{"formula": "H/Si(100)-(2×1) (1 H per dimer atom) + HF (1.7 nm⁻²)", "case": "recoil ejection of F from the surface, kick along the outward normal to the F atom, which has 1 F-Si bond to the surface and lies 0.13 Å below the highest atom, 1.18 nm² cell at 0 K", "xc": "r²SCAN", "remark": "this method missed its lab check on differences between elements' cohesive energies", "E_removal (neutral F to infinite separation, unrelaxed) [eV]": 6.28}
{"formula": "a-InGaZnO (In:Ga:Zn = 4:1:1)", "case": "In atom (with a share of the trapped electrons; neighbours O at 2.13, 2.16, 2.18 and 2.23 Å; nearest metal Zn at 3.03 Å; 1.96 Å from the defect) at an O vacancy (charge 0; the missing O was bonded to 3 In and 1 Zn; nearest metals Zn at 1.9 Å, In at 2.0 Å, In at 2.1 Å, In at 2.3 Å and In at 3.7 Å)", "xc": "r2SCAN ΔSCF", "remark": "not checked against measurements; a learned potential made the glass; it may ionize in a larger cell", "In 3d core-level binding energy shift relative to the In average in the defect-free film [eV]": -0.48}
{"formula": "low-density a-InGaZnO4 (ρ = 5.53 g/cm³)", "case": "O atom (neighbours In at 2.03 Å (which has 5 O), In at 2.09 Å (6 O), In at 2.16 Å (4 O); 3.35 Å from the defect) at an O vacancy (charge 0; the missing O was bonded to 3 In and 1 Ga; nearest metals In at 1.7 Å, Ga at 1.8 Å, In at 2.4 Å, In at 2.6 Å and Zn at 3.3 Å), 1 eV broadening, energy scale calibrated to ZnO's measured peak", "xc": "r2SCAN with half a core hole", "remark": "such values missed their lab check; a learned potential made the glass", "leading-edge position of the O K-edge XAS at σ_abs = 0.25 Mb [eV]": 531.16, "absorption-weighted mean photon energy ⟨E⟩ at the O K edge from 528 to 548 eV [eV]": 538.43, "O K-edge XAS peak position (1st of 2 peaks) [eV]": 533.2, "O K-edge XAS peak position (peak 2 of 2) [eV]": 540.1}
{"formula": "α-cristobalite SiO2(101) surface with 4.9 single silanol groups per nm²", "case": "Si atom (in C2H7OSi; bonded to O and 2 C, and to O of the surface) of the adsorbed product of the step O-SiMe2(NMe2)* + H2O → O-SiMe2(OH)* + HNMe2 (earlier: SiMe2(NMe2)2 binds at O-H and loses NMe2 as HNMe2), coverage 0.61 per nm²", "xc": "HSE06 ΔSCF on r2SCAN+rVV10 geometries", "remark": "its lab check passed, but had no case like this; the product may have lower forms", "Si 2p3/2 binding energy (referenced to the vacuum level of the adsorbate-free surface, calibrated to one measured line) [eV]": 107.28, "Si 2p3/2 binding energy shift relative to the substrate peak [eV]": -1.41}
{"formula": "Ga2O3 in the amorphous phase", "case": "O atom (neighbours Ga at 1.88 Å (which has 5 O), Ga at 1.92 Å (5 O), Ga at 1.96 Å (5 O)), defect-free, quenched sample 4, 1 eV broadening, energy scale calibrated to ZnO's measured peak", "xc": "r2SCAN with half a core hole", "remark": "such values missed their lab check; a learned potential made the glass", "leading-edge position of the O K-edge XAS at σ_abs = 0.25 Mb [eV]": 532.50, "absorption-weighted mean photon energy ⟨E⟩ at the O K edge from 528 to 548 eV [eV]": 539.36, "O K-edge XAS peak position (1st of 3 peaks) [eV]": 534.3, "O K-edge XAS peak position (peak 2 of 3) [eV]": 536.7, "position of the 3rd of 3 oxygen K-edge X-ray absorption peaks [eV]": 540.7}
{"formula": "[Ti(C3H2O4)(OH)3(H2O)]⁻(aq)", "case": "distorted octahedral, singlet, ligand bound by 2 carboxyl O; ligand, in any protonation state: malonate", "xc": "ωB97M-V/SMD//B3LYP-D4 with no outer waters", "highest occupied MO energy [eV]": -9.935, "LUMO energy (may be a diffuse state) [eV]": 0.579, "continuum solvation free energy ΔG_solv [kJ/mol]": -312.9, "dipole moment relative to the centre of mass [D]": 8.02}
{"formula": "Pt3Ge", "sg": "I4/mcm", "case": "r2SCAN structure", "xc": "LAK", "remark": "the lattice has imaginary phonons at 295 K in one or more functionals", "Fermi velocity averaged over the Fermi surface [×10⁵ m/s]": 4.00}
{"formula": "gaseous Hf(OMe)4(OH2)", "case": "name: aquatetramethoxohafnium", "xc": "ωB97M-V//ωB97X-D3(BJ)", "remark": "not checked against measurements; more diffuse functions might bind the anion more; the ion is at best metastable", "adiabatic electron affinity Eea [eV]": -0.18, "VDE of the anion [eV]": 0.01}
{"formula": "GaN(0001) surface with 75% of the surface Ga sites terminated by OH and 25% by H2O", "case": "band of the scissor of OH2 bonded to Ga (the lower in wavenumber of 2 such; 2 modes per cell), 1.0 nm² cell", "xc": "GGA-PBEsol", "remark": "not checked against measurements; the slab has an unscreened polarization field", "surface-normal component of the infrared intensity per cell [km/mol]": 12}
{"formula": "clean (100) surface of TiN", "case": "WF6 adsorbed on a full inhibitor layer of aniline (bound by aniline → C6H6N* + ½ H2; 4.5 per nm²), 1.78 nm² cell, gas at 10 Pa", "xc": "transition-state theory on r2SCAN+rVV10", "remark": "not checked against measurements; with estimated vibrations", "common logarithm of the fraction of sites occupied by the intact molecule at equilibrium at 400 °C, disregarding reactions": -8.2}
{"formula": "cubic diamond (carbon)", "case": "substitutional N paired with substitutional Ge, charge -1, atom: Ge with 1 N at 1.71 Å and 3 C at 1.78 to 1.84 Å, part of the defect", "xc": "HSE06 ΔSCF on r2SCAN geometries", "remark": "such values missed their lab check", "Ge 2p BE shift referenced to the germanium-on-carbon defect with charge 0 [eV]": -0.80}
{"formula": "bilayer of α-In2Se3 (fourfold side up) on α-In2Se3 (fourfold side down) midway between AbBcA BcAaB and AbBcA CaBbC stacking", "case": "sites lettered from the bottom, anions in capitals", "xc": "HSE06-D3(BJ) on r2SCAN+rVV10 geometries", "remark": "not checked against measurements; sensitive to the layer spacing, which this method didn't relax", "energy relative to AbBcA BcAaB stacking [meV per unit cell]": 41.25}
{"formula": "CH3O on Mo(110) with preadsorbed ethylbenzene (1.7 molecules/nm²)", "case": "1.75 nm² cell, PhEt: ethylbenzene", "xc": "optB88-vdW//rev-vdW-DF2", "remark": "the same calculation in rev-vdW-DF2 missed its lab check on clean surfaces; the search may have missed a lower arrangement of the layer", "energy of formation from CH4(g), H2O(g) and H2(g) [eV]": -0.44}
{"formula": "gas-phase reaction [PbCl2]2 → 2 PbCl2", "xc": "a collision-limit estimate on CCSD(T)//PBE0-D3(BJ)", "remark": "not checked against measurements", "log10(k∞,max/s⁻¹) at 200 °C": 4.2, "log10(k∞,max/s⁻¹) at 300 °C": 6.7, "log10(k∞,max/s⁻¹) at 400 °C": 8.5}
{"formula": "gas-phase ion-pair formation e⁻ + Sn(SiMe3)Cl3 → Sn(SiMe3)Cl2⁺ + Cl⁻ + e⁻", "xc": "r2SCAN-D4//ωB97X-D3(BJ)", "remark": "not checked against measurements", "0 K thermochemical limit for the reaction [eV]": 7.12}
{"formula": "one platinum atom incorporated on the cobalt sublattice of CoSi at 0.1 Å below the Co/Si-terminated (100) face", "xc": "rev-vdW-DF2", "height of Pt relative to the top atomic plane of the clean surface [Å]": 0.14, "deviation of the platinum atom from the regular lattice position [Å]": 0.19, "distance between Pt and the closest Si atom [Å]": 2.40, "distance between Pt and the closest Co atom [Å]": 2.77, "atoms-in-molecules (AIM) charge of platinum [e]": -1.24, "largest shift in a host atom's position [Å]": 0.13}
{"formula": "RuAl", "sg": "Pm-3m", "case": "dissolved Ti, rich limits set by the pure elements or spontaneous vacancies, ignoring other compounds", "xc": "r²SCAN", "remark": "this method missed its lab check; this route is in doubt", "activation energy for Ru-vacancy-mediated diffusion at equilibrium under Ru-rich conditions, referenced to the most stable site [eV]": 5.70, "Ru-rich equilibrium activation enthalpy of diffusion via V_Al, with its most stable site as the zero of energy [eV]": 5.88, "Al-rich equilibrium activation enthalpy of diffusion via V_Ru, with its most stable site as the zero of energy [eV]": 2.23, "activation energy for Al-vacancy-mediated diffusion at equilibrium under Al-rich conditions, referenced to the most stable site [eV]": 8.10}
{"formula": "PSG with a cation fraction P/(P + Si) of 1/9 (model Si32P4O74)", "case": "reaction P-O + HF → P-F + H-O of one molecule with one P-O bond, at one 1.58 Å bond picked for a low transition state, with the attacked P bonded to 4 O, and the leaving O to 2 P at an angle of 132° to the bond, at the transition state", "xc": "r2SCAN+rVV10", "remark": "the glass is a bond-switching model; other bonds change too; the highest of 3 saddles; the H passes by way of another atom; a higher saddle may lie on the way", "P–O distance (attacked atom to leaving atom) [Å]": 2.43, "separation between the P under attack and the incoming molecule's F [Å]": 1.55, "distance between the F of the molecule and the transferred H [Å]": 3.25, "O···H distance (leaving atom to transferred atom) [Å]": 1.45}
{"formula": "reaction Pt(Cp)* + H* → Pt* + CpH* on Si-terminated PtSi(011) (axes b < a < c)", "xc": "r2SCAN+rVV10//rev-vdW-DF2", "remark": "this method puts whole depositions too far uphill", "surface reaction energy ΔE, each adsorbate in its own cell [eV]": 0.18}
{"formula": "a-HfO2 on a-SiO2", "case": "O atom (bonded to 3 Hf at 2.00 to 2.08 Å; 2.4 Å from the defect's centre; 5.1 Å into the amorphous HfO2 from the interface) at an O vacancy (charge 0; 5.5 Å into the amorphous HfO2 from the interface) in a stack", "xc": "r2SCAN ΔSCF on HSE06 geometries", "remark": "atoms' shifts narrowly missed their lab check; one small model of the interface", "oxygen 1s binding energy minus its average over the interior of the amorphous HfO2 lacking the defect [eV]": -0.02}
{"formula": "gadolinium-doped wurtzite AlN (16.7% of cation sites)", "case": "(0001) film at 0% biaxial strain, one quasi-random Al40Gd8N48 cell", "xc": "r²SCAN", "remark": "not checked against measurements", "low-frequency dielectric constant for E ⊥ c, clamped cell": 9.43, "static dielectric constant parallel to c at constant strain, ε∥^S": 11.47}
{"formula": "isolated Si⁰–Rh⁰ atom pair", "case": "lowest electronic state found", "xc": "scalar-relativistic r2SCAN", "HOMO eigenvalue at an interatomic distance of 0.5 Å [eV]": -5.70, "HOMO eigenvalue at an interatomic distance of 0.6 Å [eV]": -5.04, "HOMO eigenvalue at an interatomic distance of 0.7 Å [eV]": -4.98, "HOMO eigenvalue at an interatomic distance of 0.8 Å [eV]": -5.38, "HOMO eigenvalue at an interatomic distance of 0.9 Å [eV]": -4.68, "HOMO eigenvalue at an interatomic distance of 1 Å [eV]": -3.48}
{"formula": "fluorinated m-HfO2(-111) with 18.3 F/nm²", "case": "reaction Hf(OCH3)* + 3 F* → Hf vacancy + HfF3(OCH3)(g) at a top Hf atom (originally bonded to already come out onto the surface, 6.3 Å from its site, and has 6 F), in a rebuilt form of the surface, 1.31 nm² cell", "xc": "RPBE//r2SCAN+rVV10", "remark": "not checked against measurements; includes a rearrangement of the surface; the surface has many rebuilt forms, and lower ones may exist; the surface is metastable, as it has a lower form", "energy cost of releasing the etch product from the surface into the gas phase [eV]": 0.02}
{"formula": "amorphous In-Ga-Zn oxide (In:Ga:Zn = 2:1:1)", "case": "O atom (bonded to 2 In and 2 Zn; 2.89 Å from the defect) at an O vacancy (charge 0; the missing O was bonded to 3 In and 1 Zn; nearest metals Zn at 1.7 Å, In at 2.1 Å, In at 2.1 Å, In at 2.6 Å and In at 3.5 Å)", "xc": "r²SCAN", "remark": "such values missed their lab check; a learned potential made the glass", "¹⁷O quadrupole coupling constant (C_Q) [MHz]": 1.68, "EFG asymmetry parameter η": 0.55}
{"formula": "gas-phase dissociative ionization e⁻ + CF2=CFCH=CH2 → CH2CHCCF2⁺ + F + 2 e⁻", "case": "parent molecule: 1,1,2-trifluoro-1,3-butadiene", "xc": "r2SCAN-D4//ωB97X-D3(BJ)", "0 K thermochemical limit for the reaction [eV]": 13.38}
{"formula": "H2* on Ir(111) at an acac precoverage of 1.9 nm⁻²", "case": "1.61 nm² cell, acac: acetylacetonate", "xc": "optB88-vdW//rev-vdW-DF2", "remark": "the same calculation in rev-vdW-DF2 missed its lab check on clean surfaces; an adsorbed state may be short-lived; the clean surface's cell may differ in width", "change in adsorption energy relative to the clean surface (positive = weaker binding) [eV]": -0.07}
{"formula": "sinoite (disilicon dinitride oxide)", "case": "O-site vacancy paired with an O-site vacancy, charge +1, spin 1/2, about Cs symmetry, nucleus: Si with 1 O at 1.63 Å and 3 N at 1.72 to 1.75 Å, 2.99 Å from the atom with the most spin, mean of 2 alike", "xc": "DD-PBE0 on HSE06 geometries", "remark": "this charge is never the stable one; the isotropic part lacks core polarization", "isotropic hyperfine interaction with the ²⁹Si nucleus [MHz]": -7.45, "A_dip(²⁹Si) (A∥ = A_iso + 2A_dip) [MHz]": -0.90}
{"formula": "4H-silicon carbide", "sg": "P6_3mc", "case": "O interstitial defect paired with N substituting for C, 4H polytype, charge -1, Cs symmetry, atom: the defect's O, with 3 Si as neighbours", "xc": "r²SCAN", "remark": "further local modes may be missing", "on-site IFC along the stiffest principal axis (rest of the lattice fixed) [eV/Å²]": 44.6, "middle eigenvalue of the on-site force-constant matrix with all other atoms held fixed [eV/Å²]": 29.5, "on-site IFC (softest axis, other atoms fixed) [eV/Å²]": 12.6}
{"formula": "amorphous Ta2O5 with 4.7 OH per nm²", "case": "reaction O-H* + HfCp2Cl2 → O-Hf(C5H5)2Cl* + HCl (HfCp2Cl2 = dichlorobis(cyclopentadienyl)hafnium), 1.27 nm² cell, gas at 10 Pa", "xc": "transition-state theory on ωB97M-V//r2SCAN+rVV10", "remark": "r2SCAN+rVV10 missed its lab check on sticking probabilities; one patch of a glass that a learned potential made; the slab has a lower form; with estimated vibrations", "Arrhenius activation energy Ea with the adsorbed state as initial state, T = 250 °C [eV]": 0.73, "log k (base 10, k in s⁻¹) for the surface reaction from the adsorbed state at 250 °C": 4.4, "log10 of the rate constant of the reverse reaction in s⁻¹ at 250 °C": 10.8, "log10 of the reaction probability per impingement at T = 250 °C": -0.1}
{"formula": "Si DB with N_2O backbonding near the Si4O5N2/Si(001) interface", "case": "1.9 Å into the amorphous Si4O5N2 from interface 1, total charge 0, reaction: Si• + H2 → Si-H + H", "xc": "r2SCAN+rVV10 + transition-state theory with a kT/h prefactor", "remark": "one path at one site in one model; not checked against measurements", "log10(k_forward [s⁻¹]), ZPE included, at 125 °C": 6.4, "log10(k_forward [s⁻¹]), ZPE included, at 400 °C": 9.3}
{"formula": "Al adatom on free-standing graphene with a 21.8° tilt grain boundary of pentagon-heptagon pairs", "xc": "r2SCAN+rVV10", "remark": "not checked against measurements", "through-sheet diffusion barrier from where the atom lands [eV]": 5.22}
{"formula": "the aqueous cleavage of the Ti-N bond of Ti(OH)3-NHTi(OH)3 (a cluster model of the oxidised surface of a nitride of Ti) by water", "case": "3 further explicit waters, in pure water, hydrolysis", "xc": "ωB97M-V/SMD//B3LYP-D4", "remark": "this method missed its lab check; includes the metal's uptake of water; the metal may hold too few waters; forms with a further bridge, which can be much lower, were left out", "electronic energy ΔE of the prereaction complex referenced to the free reactants [kJ/mol]": -79.1, "electronic activation energy ΔE‡ for breaking the Ti–N bond, referenced to infinitely separated reactants [kJ/mol]": -42.5, "electronic energy of the post-reactive complex measured from the reactants at infinite separation [kJ/mol]": -109.8}